DFT results

At the GGA-PBEsol level, trigonal C1 Hf1 Nb1 Sn1 (P3̄m1, #164) shows a lowest Γ-point phonon frequency excluding acoustic modes (imaginary reported as negative) of 64.77 1/cm, a phonon-induced electrical resistivity parallel to the basal plane at room temperature of 13.08 micro-ohm cm, a c-axis electron-phonon resistivity at room temperature of 56.11 micro-ohm cm, a dimensionless electron–phonon coupling λ_el-ph of 0.353 and an electronic mean free path ℓ at room temperature of 9.275 nm.
According to HSE06, Rh2Ga2Sn (P-3m1) has a stiffness matrix element C33 of 263.2 GPa, a stiffness matrix element C44 of 30.35 GPa, a Poisson's ratio ν_H in the Hill approximation of 0.358, a longitudinal acoustic velocity (polycrystalline average) of 4.841 km/s, a transverse sound velocity v_t of the polycrystalline aggregate of 2.277 km/s and a Debye temperature (elastic) of 297.9 K.
According to SevenNet-l3i5 (machine-learned potential), trigonal Cu1 S3 Y2 (P3̄m1, #164) (remark: doubtful: the cell is unstable against strain in DFT) has a stiffness matrix element C11 of 60.79 GPa, a stiffness matrix element C12 of 100.2 GPa, a stiffness matrix element C13 of 61.85 GPa, a stiffness matrix element C33 of 113.9 GPa and a stiffness matrix element C44 of -56.98 GPa.
At the r²SCAN level, orthorhombic Hg1 S1 Te3 Zn3 (Amm2, #38) shows a directional harmonic mean hole mass ⟨1/m_h*⟩⁻¹ of 0.172 m₀.
According to GGA-PBEsol, tetragonal Br1 Ca3 Cl2 Sb1 (P4/mmm, #123) (remark: doubtful) has a birefringence n_∥ − n_⊥ relative to the optic axis of -0.064.
At the r²SCAN level, triclinic ordered ReAs₁.₅P₂.₅ (P1, #1) shows an E_form of -0.21 eV per atom.
According to PET-OMAD-S (machine-learned potential), rhombohedral Al1 N4 Sc2 Y1 (R3m, #160) has a volume of 11.2 A^3/atom.
According to HSEsol+SOC, rhombohedral ordered LaIn₀.₇₅Ga₀.₂₅ (R3̄m, #166) has a volume of 28.9 A^3/atom.
According to GGA-PBEsol, Hg2Cu3 (C2/m) has a bulk modulus B of 119 GPa.
At the MACE-MPA-0 (machine-learned potential) level, monoclinic Br3 Cl1 K1 Pd1 Tl1 (Pm, #6) shows a bulk modulus B of 9 GPa.
According to GGA-PBEsol, CsLiCd3O4 (Cm) has a transverse sound velocity v_t of the polycrystalline aggregate of 2.047 km/s and a Debye temperature (elastic) of 273.1 K.
According to DD-RSH-CAM, chalcopyrite AgAlS₂ has a computed minimum direct band gap of 3.696 eV. When it is measured, the band gap is 3.13 eV (chalcopyrite).
According to HSEsol, rhombohedral Ag1 Au2 In1 Sn2 (R3m, #160) has a near-Fermi-level density of states (DOS, window half-width ≈ 0.2 eV) of 0.274 states/eV per atom.
At the SevenNet-0 (machine-learned potential) level, Mg2HfTiO6 (R3) (-0.75% uniaxial strain along [0001]) shows a total energy per atom referenced to zero strain of 0.390 meV/atom and a stress along the uniaxial loading direction (positive for tension) of -1.496 GPa.
According to r²SCAN, In2Al3P2Sb3 (R3m) has a volume of 27.9 A^3/atom.
According to r²SCAN+D3(BJ), GeZr2O6 (Cm) has an effective mass of electrons of 0.75 m₀.
At the SG4 level, tetragonal Cu2 In1 Pt1 (I4/mmm, #139) shows a volume of 14.4 A^3/atom.
According to r²SCAN+SOC, tetragonal Ba1 Si2 Sn1 Zn1 (I4̄m2, #119) has a volume of 23.5 A^3/atom.
According to vdW-DF-cx, cubic Rh2 Zr1 (Fd3̄m, #227) has a volume of 16.2 A^3/atom.
At the r²SCAN level, MgCN2 (R-3m) (+2% uniaxial strain along [0001]) (remark: doubtful) shows a lattice thermal conductivity at room temperature, averaged over x, y and z of 26.93 W/mK, a c-axis component of the lattice thermal conductivity tensor at room temperature of 32.32 W/mK and an average κ_L at room temperature (isotopically pure) of 28.12 W/mK.
According to HSE06+BSE, monoclinic Ge2 Lu2 O7 (C2/m, #12) has an index of refraction n at a wavelength of 589 nm accounting for electron-hole attraction of 1.913.
According to DD-RSH-CAM, GeS2 (I-42d) has a computed minimum direct band gap of 4.386 eV.
According to r²SCAN+D3(BJ), trigonal Hf1 O8 P2 Sr1 (P3̄m1, #164) has a computed minimum direct band gap of 4.988 eV.
At the HISS+SOC level, B1 HfC (+3% biaxial strain parallel to (111), zero out-of-plane strain) (remark: without LO-TO splitting) shows a highest optical phonon frequency at Γ of 363 1/cm.
According to SevenNet-0+D3(BJ) (machine-learned potential), monoclinic Be1 Cu1 Ga1 S3 (Cm, #8) has a lowest Γ-point phonon frequency excluding acoustic modes (imaginary reported as negative) of 85.15 1/cm.
According to GGA-PBEsol, monoclinic Al2 As4 Ca3 (C2/c, #15) has a lowest Γ-point phonon frequency excluding acoustic modes (imaginary reported as negative) of 74.90 1/cm.
According to GGA-PBEsol, orthorhombic Ga1 Mn5 (Cmmm, #65) has an a-axis lattice constant of 3.817 Å, a lattice parameter b of 9.154 Å, a cell length c of 3.816 Å, a density ρ of 8.578 g/cc and a mean nearest-neighbour (NN) spacing of 2.384 Å.
According to r²SCAN+SOC, trigonal Al1 As6 B1 Ga4 (P3m1, #156) (using the Ga₄AlBP₆ cell parameters) has a computed bandgap energy of 0.36 eV.
According to LDA, rhombohedral In1 O3 Y1 (R3c, #161) has a directional harmonic mean hole mass ⟨1/m_h*⟩⁻¹ of 1.953 m₀, an arithmetic mean of the Voigt and Reuss shear moduli of 58.87 GPa, an isotropic Young's modulus in the Voigt–Reuss–Hill (VRH) scheme of 157.5 GPa, a maximum zone-centre phonon frequency ω_max of the modelled cell of 594.8 1/cm, a Poisson's ratio ν_H in the Hill approximation of 0.338 and a longitudinal acoustic velocity (polycrystalline average) of 6.156 km/s.
At the LDA level, monoclinic Cd3 Hg1 Se1 Te5 Zn2 (Cm, #8) shows a volume of 30.4 A^3/atom.
At the r²SCAN level, orthorhombic Ca1 Ga1 Pt2 Sr1 (Imm2, #44) ((010) plane strained biaxially by -1.5%) (remark: without LO-TO splitting) shows a highest optical phonon frequency at Γ of 222 1/cm.
According to GGA-PBEsol, tetragonal Au1 Ir1 Sc4 (P4/mmm, #123) (using the Ti₄IrAu cell parameters) has a magnetization M of 0.49 Bohr magnetons per atom.